Simulation summary

We ran DFT (PBEsol) on PdCu3 (#166) (ε_biaxial = -1%, strain plane (111)) and found that its unit-cell parameter a is 5.117 Å and its c is 6.382 Å. When a (110) slab of zinc-blende BeTe (13.9 Å thick layer) is calculated with DFT (PBE), the EA is 3.71 eV. We ran DFT (PBEsol) on Mg2Be4PN3 (Cm) and found that its volume per atom is 9.5 Å³/atom. We ran PET-OMAD-S (machine-learned potential) on WIrO4 (#65) and found that its minimum optical phonon frequency ω_min at the Γ point (imaginary modes negative) is 105.7 cm^-1. When WMo2N3 (#187) is calculated with DFT (PBEsol), the volume per atom is 10.0 Å³/atom. When a (0001) slab of quartz (SiO2) (#154) (10.9 Å thick layer) is calculated with SevenNet-l3i5 (machine-learned potential), the surface energy is 2.19 J/m2. As measured, SiO2 (quartz, P3121) has a mean surface energy of 0.78 J/m² (powder). When an Au-for-Ni substitution (Au_Ni) in HfNi2Si2 (#139) (sublattice concentration 1/10) is calculated with PW91 (remark: doubtful: it includes the strain energy of another functional's geometry), the ΔE_sub is 1.73 eV. We ran SevenNet-0 (machine-learned potential) on neutral O at an interstitial site (O_i) in Zr3CN (#161) (30 atoms per supercell, pure elements as reference) and found that its energy of formation is -4.56 eV.